First-principles data

Within r2SCAN+rVV10, the (101) face of CO2TeF6 (P2/m) is found to have a surface energy of 0.12 J/m².

CaSc8SiS10 (P1) was studied in r2SCAN, where its volume equals 20.4 Å³ per atom.

Within r2SCAN+rVV10, Hf6Ge7Se7 (I4/mmm) is found to have a bulk modulus of 101 GPa.

As2Se3 (P21/c) was studied in the study of doping limits (r2SCAN+rVV10, against HSE06's band edges), where its n-type doping limit below the conduction-band bottom equals 0.23 eV and its p-type doping limit above the valence-band top equals -0.08 eV.

Within r2SCAN+rVV10, Sc2Se3 (R-3m) is found to have a density of 4.50 g/cm³ and a cohesive energy of 5.21 eV/atom. Measurements on Sc2Se3 (Fddd) find a cohesive energy of 4.91 eV per atom (heats of formation). Measurements on Sc2Se3 (Sc2S3 type, orthorhombic, Fddd) find a density of 4.55 g/cm³ (298 K).

Within r2SCAN+U, MnSi2P6O21 (P21/c) is found to have a shear modulus of 84 GPa and a Young's modulus of 186 GPa.

The (0001) surface of Tb6FeSb2 (P-62m) was studied in r2SCAN, where its surface energy equals 1.15 J/m².

Within r2SCAN, CoFe4Sb4 (I4/m) is found to have a bulk modulus of 64 GPa.

W2CrZn3Al6 (P21/m) was studied in r2SCAN+rVV10, where its density equals 7.46 g/cm³, its energy above competing phases equals 40 meV/atom, its cohesive energy equals 4.12 eV/atom and its states at Fermi level equals 0.21 per eV per atom.

VCa3O4 (I4/mmm) was studied in r2SCAN+U, where its energy of formation equals -2.96 eV per atom.

MgZn5Ga3Sb3N12 (Pc) was studied in r2SCAN+rVV10, where its volume equals 12.4 Å³ per atom.

KGe3P3 (Pbam) was studied in r2SCAN+rVV10, where its density equals 3.37 g/cm³, its energy above competing phases equals 10 meV/atom and its cohesive energy equals 3.64 eV/atom.

Within r2SCAN, δ-Al3Ni2 is found to have a net moment of 0.00 μB per atom.

The (102) surface of Zr3Ru2OsB3 (Amm2) was studied in r2SCAN, where its surface energy equals 2.74 J/m².

Within r2SCAN with independent particles and HSE06's gap, TiThO4 (I41/a) (gap: HSE06, wavelength: 589, thickness: 500) is found to have a spread of the onset of absorption between polarisations of 0.06 eV, an absorption coefficient at 589 nm of 0.00 per μm, a limiting solar efficiency of a film 500 nm thick of 0.0 %, an electronic permittivity by independent particles of 4.41 and a Abbe number of 35.2.

ordered GeSe0.2S0.8 (C2/m) was studied in r2SCAN, where its volume equals 20.2 Å³ per atom.

MoS2 (P-62c) was studied in rev-vdW-DF2, where its density equals 4.74 g/cm³ and its energy above competing phases equals 13 meV/atom. In experiments on MoS2 (molybdenite, P63/mmc), the density is 5.06 g/cm³.

Na3Zn4InF12 (Im-3) was studied in HSE06, where its computed band gap equals 4.86 eV.

Within r2SCAN0, TaSnGaO6 (P42nm) is found to have a computed least direct gap of 5.16 eV, a density of 7.80 g/cm³ and an energy above competing phases of 31 meV/atom.

Within r2SCAN+rVV10, Sc4Ge3 (I-43d) is found to have a density of 4.74 g/cm³, an energy above competing phases of -2 meV/atom, a cohesive energy of 5.10 eV/atom and a states at Fermi level of 0.11 per eV per atom.

The (010) face of PtBeBr6 (Cm) was studied in r2SCAN, where its ionization potential equals 6.94 eV.

Within r2SCAN, a neutral Ca vacancy in RbCaAu2As2 (P63/mmc) is found to have a change of the net moment by a vacancy of 0.00 μB.

InSbSe3 (P321) was studied in r2SCAN+rVV10, where its barrier to sliding equals 0.54 meV/Å² and its barrier to sliding, at the harder gap if there are two equals 0.73 meV/Å².

Within r2SCAN, Zr5Si6Se4 (P4/n) is found to have an energy of formation of -1.01 eV per atom.

Within r2SCAN+U, Ba4La2Fe3GaO12F2 (Pmma) is found to have a density of 6.32 g/cm³ and an energy above competing phases of 20 meV/atom.

Within r2SCAN, NbSi (Cmcm) is found to have a bulk modulus of 196 GPa.

Within r2SCAN, double perovskite ScBa2SbO6 is found to have an energy of formation of -2.96 eV per atom.

BeCdSe2 (Pna21) was studied in r2SCAN+rVV10, where its bulk modulus equals 66 GPa.

FeMn3Ge2 (Ibam) was studied in r2SCAN, where its bulk modulus equals 94 GPa.

CuSbTe (C2/m) was studied in vdW-DF3-opt2, where its volume equals 27.6 Å³ per atom.

AlGaCaO4 (Imma) was studied in HSE06, where its computed band gap equals 4.96 eV.

AlPtLu (Pnma) was studied in r2SCAN, where its computed band gap equals 0.00 eV.